DFT (PBE) gives the (11-20) surface of CdHgSTe in P3m1 (6.5 Å film) an ionization potential of 5.5 eV.
DFT (PBE) gives the (010) surface of SnSiO4 in Cmmm (12.9 Å film) an ionization potential of 7.2 eV.
PBE+D3 predicts that orthorhombic Ga2AlP3 (010) in #44 (11.7 Å slab) has an ionization potential of 5.5 eV.
HSE06@PBE predicts that an ultrathin sheet of triclinic Sn3Se2S4 in #2 (2-layer-thick film) has an ionization potential of 6.9 eV.
HSE06@PBE gives an ultrathin sheet of rhombohedral Bi2S3 in #166 (3-layer-thick film) an ionization potential of 6.5 eV.
HSE06@PBE predicts that monoclinic TaNbO5 (010) in #11 (5.8 Å slab) has an ionization potential of 7.4 eV.
HSE06@PBE predicts that the (0001) surface of hexagonal La2O3 in P-3m1 (6.0 Å film) has an ionization potential of 6.7 eV.
r2SCAN meta-GGA predicts that rhombohedral TiBi2AlO6 (11-20) in #148 (11.1 Å slab) has an ionization potential of 4.7 eV.
DFT (PBEsol) gives trigonal LiGaS2 (10-10) in #164 (18.3 Å slab) an ionization potential of 6.3 eV.
DFT (PBE) predicts that trigonal LiBSe2 (11-20) in #156 (5.3 Å slab) has an ionization potential of 5.0 eV.
HSE06 hybrid DFT predicts that the (11-20) surface of TiSiC2 in P3m1 (8.0 Å film) has an ionization potential of 4.8 eV.
PBEsol+D3(BJ) predicts that cubic LiH (001) in #225 (10.1 Å slab) has an ionization potential of 3.9 eV.
PBE+D3(BJ) gives an ultrathin sheet of monoclinic TeSeO6 in #5 (1 monolayer) an ionization potential of 9.1 eV.
HSE06 hybrid DFT gives an ultrathin sheet of Hf3SeS5 an ionization potential of 6.7 eV.
DFT (PBEsol) predicts that rhombohedral CuGaSTe (11-20) in #160 (6.0 Å slab) has an ionization potential of 5.0 eV.
LAK predicts that rhombohedral Ag3AuS2 (0001) in #155 (5.5 Å slab) has an ionization potential of 5.3 eV.
r2SCAN meta-GGA predicts that tetragonal BaCdSbF (100) in #129 (4.6 Å slab) has an ionization potential of 3.7 eV.
HSE06@PBE predicts that cubic ZnO (110) in #216 (8.1 Å slab) has an ionization potential of 7.5 eV. Measurements on ZnO (P63mc) find an ionisation energy of 8 eV (approximate).
HSE06@PBE predicts that a (001)-oriented surface of low cristobalite (SiO2) (7.1 Å slab) has an ionization potential of 9.5 eV. In experiments on SiO2 (amorphous), the ionisation energy is 9.4 eV.
DFT (PBE) gives the (0001) surface of beta-Si3N4 in P63/m (7.3 Å film) an ionization potential of 5.8 eV.
DFT (PBEsol) gives rutile SnO2 (100) in #136 (9.5 Å slab) an ionization potential of 8.1 eV. As measured, SnO2 (P42/mnm) has an ionisation energy of 8.6 eV.
HSE03 predicts that the (11-20) surface of MgSnN2 in P3m1 (5.2 Å film) has an ionization potential of 5.7 eV.
PBE0@PBE predicts that a sheet of α-MoO3 in Pnma (1 layer) has an ionization potential of 10.0 eV. As measured, MoO3 (Pnma) has an ionisation energy of 9.5 eV.
DFT (PBEsol) predicts that rhombohedral Al2S3 (10-11) in #167 (5.0 Å slab) has an ionization potential of 6.2 eV.
HSE03 predicts that monoclinic GeSi2N4 (010) in #11 (7.4 Å slab) has an ionization potential of 6.4 eV.
PBE+D3(BJ) predicts that an ultrathin sheet of rhombohedral ordered GaTe0.5Se0.5 in #160 (4-layer-thick film) (remark: doubtful) has an ionization potential of 5.4 eV.
vdW-DF2 gives monoclinic SrSO3 (010) in #11 (15.7 Å slab) an ionization potential of 6.3 eV.
r²SCAN+D3(BJ)-ATM gives tetragonal KNa2AsO4 (100) in #121 (8.6 Å slab) an ionization potential of 6.5 eV.
DFT (PBEsol) predicts that trigonal GeSiCSn (11-20) in #156 (7.4 Å slab) has an ionization potential of 4.6 eV.
r2SCAN meta-GGA predicts that an ultrathin sheet of hexagonal TiSSe in #186 (3-layer-thick film) (remark: doubtful) has an ionization potential of 6.4 eV.
DFT (PBE) gives a (110) slab of BaCl2 (≈10 Å thick, Ba → Sr substitution at the outermost Ba sites) an ionization potential of 6.4 eV.
HSE06@PBE gives the (100) surface of Tl2AlInSe4 in I-42m (8.0 Å film) an ionization potential of 6.4 eV.